Computed values

formula & case & method & average H–F bond length (2 bonds of the defect H, 72-site supercell, single k-point) [Å] & r(H···F) (defect H to nearest acceptor it faces, 72-site cell, 1×1×1 k-mesh) [Å] \\
\hline
cubic calcium difluoride & H_{i}–V_{Ca} center, charge -1, C2v symmetry & HSE06 at r²SCAN's lattice & 1.143 & 1.147 \\